First-principles data

r²SCANh run on ZrSnS₄ [P2/m, #10], 2D sheet, 1L finished: electron affinity = 6.11 eV
rev-vdW-DF2 run on wurtzite InSb, (11-20) slab, 4.6 Å thick film finished: electron affinity = 3.82 eV; vs experiment: InSb (zincblende, F-43m): electron affinity 4.72 eV (300 K)
PBE+D3 run on Ga₂AlP₃ [I-4m2, #119], (1 0 0) slab, 5.8 Å thick film finished: electron affinity = 4.99 eV
WC run on BP, (110) film, about 10 Å thick, with N for the outermost P finished: electron affinity = 4.25 eV
HSE06@PBE run on ordered Sn₀.₅Ge₀.₅SeS, 2D sheet finished: electron affinity = 5.40 eV
rev-vdW-DF2 run on HfZrS4 [C2/m], sheet, 1 layer finished: electron affinity = 5.54 eV
DFT-PBEsol run on ZnTe [F-43m], (110) surface, 17.3 Å film finished: electron affinity = 3.57 eV; vs experiment: ZnTe (cubic, F-43m): electron affinity 3.53 eV (298 K)
DFT-HSE06 run on ordered Sn₀.₅Si₀.₅O₂ [Cmmm, #65], (0 1 0) slab, 9.7 Å thick film finished: electron affinity = 5.20 eV
HSE06@PBE run on CdZn3O4 [P3m1], (11-20) surface, 4.9 Å film finished: electron affinity = 4.39 eV
HSE06@PBE run on InGaZnO₄ [R3m, #160], (11-20) slab, 5.0 Å thick film finished: electron affinity = 4.55 eV
PBE+D3(BJ) run on WSSe [R3m, #160], 2D sheet, 2-layer stack (remark: doubtful) finished: electron affinity = 3.26 eV
PBE+D3 run on TeO2 [P43212], (001) surface, 9.3 Å film finished: electron affinity = 2.82 eV
PBE0@PBE run on HfZrO4 [Pmmn], (100) surface, 3.6 Å film finished: electron affinity = 1.41 eV
HSE06@PBE run on Si₄H, 2D sheet, F substituted for the outermost H atoms finished: electron affinity = 5.45 eV
DFT-PBE run on ordered Mg₀.₄Zn₀.₆O [C2/m, #12], (1 0 0) slab, 3.4 Å thick film finished: electron affinity = 4.18 eV
PBE0@PBE run on β-Si₃N₄, (0001) slab, 4.4 Å thick film finished: electron affinity = 3.72 eV; vs experiment: Si3N4 (amorphous): electron affinity 2.1 eV
DFT-PBE run on BiSb₅Se₃Te₆ [Cm, #8], 2D sheet, 2-layer stack (remark: doubtful) finished: electron affinity = 4.48 eV
DFT-HSE06 run on Al2TeSe [R3m], sheet, 4 layers (remark: doubtful: the run may have ended in a false, metastable or unconverged electronic or spin state) finished: electron affinity = 3.44 eV
DFT-HSE06 run on CuCl, (110) slab, ~9 Å thick, outermost Cl replaced by Br finished: electron affinity = 3.67 eV
DFT-PBEsol run on Mg₂Sn₃O₈ [C2/m, #12], (1 0 0) slab, 4.9 Å thick film finished: electron affinity = 3.19 eV
PBE+D3(BJ) run on MnS2 [P-1], sheet, 2 layers finished: electron affinity = 5.11 eV
DFT-r2SCAN run on ordered InP₀.₆Sb₀.₄ [I-4m2, #119], (1 0 0) slab, 4.3 Å thick film finished: electron affinity = 3.65 eV
HSE06@PBE run on 3R-MoS₂ [R3m, #160], 2D sheet, 2-layer stack (remark: doubtful) finished: electron affinity = 3.77 eV; vs experiment: MoS2 (P63/mmc): electron affinity 4 eV
WC run on rock salt PbTe [Fm-3m, #225], (0 0 1) slab, 16.1 Å thick film finished: electron affinity = 3.85 eV; vs experiment: PbTe (Fm-3m): electron affinity 4.7 eV
DFT-PBE run on Na6SbBi [P-6m2], (11-20) surface, 13.6 Å film finished: electron affinity = 3.48 eV
DFT-r2SCAN run on rutile-type SiO₂, (1 0 0) slab, 19.0 Å thick film finished: electron affinity = 3.62 eV; vs experiment: SiO2 (amorphous): electron affinity 0.9 eV (300 K, approximate)
PBE+D2 run on ordered In₀.₅Ga₀.₅S [P3m1, #156], 2D sheet, 1L (remark: doubtful) finished: electron affinity = 4.23 eV
HSE06+D3(BJ) run on InTe, sheet finished: electron affinity = 3.41 eV
DFT-PBEsol run on rock salt ZnO, (0 0 1) slab, 6.4 Å thick film finished: electron affinity = 4.38 eV; vs experiment: ZnO (P63mc): electron affinity 4.17 eV (from conduction band minimum versus vacuum)
DFT-PBEsol run on Pb₃CdS₄ [R-3m, #166], (11-20) slab, 6.1 Å thick film finished: electron affinity = 4.40 eV
DFT-PBEsol run on Sr₂TiSnO₆ [I4/m, #87], (1 0 0) slab, 5.6 Å thick film finished: electron affinity = 2.12 eV
DFT-r2SCAN run on cubic KBH4 [F-43m], (110) surface, 11.9 Å film finished: electron affinity = 0.71 eV